DFT results

At the PBE level, C2MoTi in #166 (at a pressure of 9 GPa) shows a volume per atom of 9.9 Å3/atom.
According to r2SCAN+rVV10, silicon-XII (remark: doubtful) has a Debye characteristic temperature from elastic data of 649.5 K. In experiments on Si (Fd-3m), the Debye temperature is 625 K (approximate value).
At the r2SCAN level, calcium pyrovanadate (Ca2V2O7) in #2 shows a net magnetization of 0.00 Bohr magnetons per atom.
At the HSE06 level, a freestanding sheet of zirconium pentatelluride (ZrTe5) (remark: doubtful: the step to a band edge, which was taken from another method's bands, may not hold here) shows a vacuum work function of 4.30 eV.
According to PBEsol, AlAsIn2Sb2 in #22 ((001) in-plane biaxial strain of +3%) has a unit cell dimension a of 3.171 angstrom, a b of 8.083 angstrom, a lattice parameter c of 23.35 angstrom, a ρ of 6.382 g cm⁻³, an average nearest-neighbor distance ⟨d_NN⟩ of 2.832 angstrom and a shortest Al nearest-neighbour distance of 2.829 angstrom.
At the PET-OMAD-S (machine-learned potential) level, ordered GaP0.5As0.5 in #198 shows an enthalpy of formation of -0.22 eV atom⁻¹.
According to HSE06@PBE, a sheet of NaBiCl4 (+4% biaxial strain in its plane) has a calculated minimum direct band gap of 3.842 eV.
At the LAK level, calcium orthogermanate (Ca2GeO4) in #186 (remark: doubtful: it includes the strain energy of another functional's geometry) shows an enthalpy of formation of -2.49 eV atom⁻¹.
At the LDA level, C15 Mn2Zr (non-spin-polarized) shows an electronic density of states near the Fermi level (within about 0.2 eV) of 1.816 states/eV per atom and an energy referenced to the solution from a ferromagnetic initial guess of 0.00 meV per Mn atom.
According to rev-vdW-DF2, Ge5S3Se7 in P3m1 (remark: doubtful) has a lattice parameter c of 30.07 angstrom.
According to PBEsol, rock-salt HfC in Fm-3m (+1% biaxial strain in the (001) plane, other dimensions held) has an electronic density of states near the Fermi level (within about 0.2 eV) of 0.144 states/eV per atom, an energy difference ΔE with respect to the unstrained lattice of 4.772 meV atom⁻¹ and an average in-plane stress (tensile positive) of 6.171 GPa.
According to SCAN, GeO8Zr3 in #38 has a calculated band gap E_g of 2.96 eV.
According to GFN1-xTB (tight binding), GeSi5 in Pmma (at 3 GPa) has an effective mass of electrons of 0.34 m₀.
At the PBEsol level, Bi2CaMg2 in #164 (under uniaxial strain of -1.5% in the [0001] direction) (remark: without LO-TO splitting) shows a highest optical phonon frequency at Γ of 235 cm^-1.
According to r2SCAN, Al4CoPtRh2 in #65 has a volume per atom of 13.1 Å3/atom.
At the vdW-DF level, WC-type tantalum nitride (+2.4% strain along [1-100], no Poisson relaxation) shows an electronic density of states near the Fermi level (within about 0.2 eV) of 0.029 states/eV per atom, an energy difference ΔE with respect to the unstrained lattice of 11.59 meV atom⁻¹ and a uniaxial stress (tension positive) of 13.49 GPa.
At the PET-OMat-S (machine-learned potential) level, α-molybdenum disilicide in #139 shows a Voigt–Reuss–Hill shear modulus of 164.0 GPa, a Young's modulus (Voigt–Reuss–Hill average) of 387.4 GPa and a structural energy difference relative to the P6222 form of -39.84 meV atom⁻¹. In the lab, MoSi2 (I4/mmm) shows a shear modulus of 166.5 GPa (tetragonal, about 96% dense, 6.041 g/cc) and a Young's modulus of 407 GPa.
According to LDA, ordered SnS0.75Se1.25 in #8 has a volume per atom of 23.5 Å3/atom.
At the PBEsol level, SnWO5 in I4mm (remark: doubtful) shows a m_h* (harmonic average over directions) of 1.558 m₀.
At the r2SCAN level, zinc-blende CdTe in F-43m shows a Poisson's ratio (Hill) of 0.344, a longitudinal wave velocity of the polycrystalline aggregate of 3.236 km s⁻¹, an isotropic aggregate V_S of 1.580 km s⁻¹ and a Debye characteristic temperature from elastic data of 161.0 K. Experimentally, it has a Poisson's ratio of 0.41 (zincblende), a longitudinal speed of sound of 3.4 km/s (zincblende, 300 K), a transverse speed of sound of 1.7 km/s (zincblende, 300 K) and a Debye temperature of 160 K (zincblende, calorimetric, low-temperature limit).
According to r2SCAN, MgZnGe2O6 in Cm (remark: doubtful) has a m_h* (harmonic average over directions) of 1.927 m₀.
At the PET-OMAD-S (machine-learned potential) level, Li2PtIn in F-43m shows a bulk modulus B_0 of 78 GPa.
According to WC, NbWCN in P3m1 (+2.4% biaxial strain in the (0001) plane, other dimensions held) has an electronic density of states near the Fermi level (within about 0.4 eV) of 0.419 states/eV per atom.
At the PET-OMat-S (machine-learned potential) level, Ba3Pb3S16V4 in #12 shows an enthalpy of formation of -0.99 eV atom⁻¹.